Calculated properties

According to linear response in r2SCAN, Y2ScGe2 (P4/mbm) has a r2SCAN electron-phonon coupling strength of 0.60. At the linear response in r2SCAN level, HfNb2C3 (P-3m1) shows a r2SCAN electron-phonon coupling strength of 0.68. At the linear response in r2SCAN level, Lu5 Sb1 Te5 (No. 12) shows a r2SCAN electron-phonon coupling strength of 0.26. At the linear response in r2SCAN level, Al3 Ba3 Ga2 (No. 194) shows a r2SCAN electron-phonon coupling strength of 0.61. At the linear response in r2SCAN level, BiSc3Te2 (R-3m) shows a r2SCAN electron-phonon coupling strength of 0.23. At the linear response in r2SCAN level, Nd2Zn2In3 (Cmcm) shows a r2SCAN electron-phonon coupling strength of 0.34. According to linear response in r2SCAN, Zr6ZnSn (Pm-3) has a r2SCAN electron-phonon coupling strength of 0.68. According to linear response in r2SCAN, Si1 Ta2 V3 (No. 194) has a r2SCAN electron-phonon coupling strength of 0.81. At the linear response in r2SCAN level, As1 S4 Y5 (No. 71) shows a r2SCAN electron-phonon coupling strength of 0.56. At the linear response in r2SCAN level, V8Sn (I4/mmm) shows a r2SCAN electron-phonon coupling strength of 0.99. At the linear response in r2SCAN level, Cd1 Pt7 Sb2 (No. 139) shows a r2SCAN electron-phonon coupling strength of 0.29. According to linear response in r2SCAN, As1 Te1 Th2 (No. 166) has a r2SCAN electron-phonon coupling strength of 0.45. At the linear response in r2SCAN level, B3 V1 (No. 12) shows a r2SCAN electron-phonon coupling strength of 0.21. According to linear response in r2SCAN, Nb2CAs MAX phase has a r2SCAN electron-phonon coupling strength of 0.44. According to linear response in r2SCAN, MgHf3O (Cmcm) has a r2SCAN electron-phonon coupling strength of 0.40. At the linear response in r2SCAN level, Al5 Pt3 Th2 (No. 36) shows a r2SCAN electron-phonon coupling strength of 0.34. According to linear response in r2SCAN, In3 Te2 (No. 166) has a r2SCAN electron-phonon coupling strength of 0.49.